First-principles data

Q: What does HSE06 ΔSCF on r²SCAN geometries give for an O atom (of a hydroxyl; neighbours Zn at 2.00 Å (which has 4 O), Ga at 2.14 Å (5 O), In at 2.46 Å (6 O); H at 0.970 Å; 0.97 Å from the defect) at interstitial H (charge -1; as a hydroxyl; nearest metals Zn at 2.7 Å, Ga at 2.7 Å, Ga at 2.9 Å, In at 2.9 Å and Ga at 3.2 Å) in amorphous phase of In-Ga-Zn-O with 1:3:2 cation stoichiometry (remark: a learned potential made the glass; metals trap two of the electrons, and in HSE06 such forms are almost never as stable as charge +1; without the cell's charged background, about 0.2 eV higher per unit of positive charge)?
A: The EB(O 1s) − ⟨EB(O 1s, defect-free film)⟩ is 0.90 eV.

Task: estimate the LAK ΔSCF on r²SCAN geometries result for an O atom (neighbours In at 2.11 Å (which has 5 O), In at 2.13 Å (6 O), In at 2.24 Å (5 O), In at 2.45 Å (7 O); 2.63 Å from the defect) at interstitial H (charge -1; as H on metal; nearest metals Zn at 1.6 Å, In at 2.0 Å, In at 2.7 Å, Ga at 3.1 Å and In at 3.4 Å) in amorphous phase of In-Ga-Zn-O with 3:1:1 cation stoichiometry (remark: not checked against measurements; a learned potential made the glass; usually not the lowest form at this charge; without the cell's charged background, about 0.2 eV higher per unit of positive charge).
Answer: EB(O 1s) − ⟨EB(O 1s, defect-free film)⟩ -0.42 eV

Task: estimate the HSE06 ΔSCF on r²SCAN geometries result for an O atom (neighbours Ga at 1.98 Å (which has 4 O), In at 2.15 Å (5 O), In at 2.22 Å (5 O), In at 2.27 Å (5 O); 2.7 Å from the defect) at an O vacancy (charge 0; the missing O was bonded to 4 In; nearest metals In at 1.5 Å, In at 2.2 Å, In at 2.2 Å, In at 2.5 Å and In at 3.7 Å) in amorphous In-Ga-O with In:Ga = 3:1 (remark: not checked against measurements; a learned potential made the glass).
Answer: EB(O 1s) − ⟨EB(O 1s, defect-free film)⟩ 0.48 eV

Task: estimate the r²SCAN ΔSCF result for an O atom (neighbours Ga at 1.81 Å (which has 4 O), In at 2.10 Å (6 O), In at 2.27 Å (5 O); 3.37 Å from the defect) at an O vacancy (charge 0; the missing O was bonded to 4 In; nearest metals In at 1.8 Å, In at 1.9 Å, In at 1.9 Å, In at 3.6 Å and In at 3.7 Å) in amorphous phase of In-Ga-Zn-O with 5:1:3 cation stoichiometry (remark: not checked against measurements; a learned potential made the glass).
Answer: EB(O 1s) − ⟨EB(O 1s, defect-free film)⟩ -0.41 eV

Task: estimate the HSE06 ΔSCF result for an O atom (bonded to 4 Hf at 2.05 to 2.63 Å; 1.7 Å into the amorphous HfO2 from the interface) in a stack of all-amorphous HfO₂-on-InGaZn₄O₇ stack (remark: atoms' shifts narrowly missed their lab check; one small model of the interface).
Answer: core-level shift (CLS) of O 1s from its mean binding energy at interior sites of the amorphous HfO₂ 0.42 eV

Q: What does HSE06 ΔSCF on r²SCAN geometries give for an O atom (neighbours Ga at 1.81 Å (which has 4 O), Zn at 1.83 Å (3 O), Zn at 1.96 Å (4 O); 2.87 Å from the defect) at an O vacancy (charge +2; the missing O was bonded to 1 In, 1 Ga and 1 Zn; nearest metals Zn at 2.4 Å, Ga at 2.8 Å, In at 2.9 Å, Ga at 3.1 Å and Ga at 3.2 Å) in amorphous phase of In-Ga-Zn-O with 1:2:1 cation stoichiometry (remark: not checked against measurements; a learned potential made the glass; without the cell's charged background, about 0.2 eV higher per unit of positive charge)?
A: The EB(O 1s) − ⟨EB(O 1s, defect-free film)⟩ is 0.48 eV.

Task: estimate the r²SCAN ΔSCF on r²SCAN+rVV10 geometries result for an O atom (bonded to H and C, and to Cu of the surface; donating an H bond to O) of intact adsorbed acetylacetone (enol) on clean Cu(100) surface (coverage 0.99 × 10¹⁴ cm⁻²) (remark: not checked against measurements).
Answer: core-level O 1s binding-energy shift (relative to O bonded to H and C in gaseous Hacac, after adding the adsorbate-free surface's work function) -1.96 eV, initial-state part of the O 1s shift (relative to O bonded to H and C in gaseous Hacac, after adding the adsorbate-free surface's work function) 0.94 eV and final-state (screening) part of the O 1s shift (relative to O bonded to H and C in gaseous Hacac, after adding the adsorbate-free surface's work function) -2.90 eV

Task: estimate the r²SCAN ΔSCF on HSE06 geometries result for an O atom (bonded to 2 Al at 1.76 to 1.91 Å and 1 In at 2.11 Å; 0.9 Å into the amorphous Al2O3 from the interface) in a stack of all-amorphous Al₂O₃-on-InGa₃Zn₂O₈ stack (remark: atoms' shifts narrowly missed their lab check; one small model of the interface).
Answer: core-level shift (CLS) of O 1s from its mean binding energy at interior sites of the amorphous Al₂O₃ -0.39 eV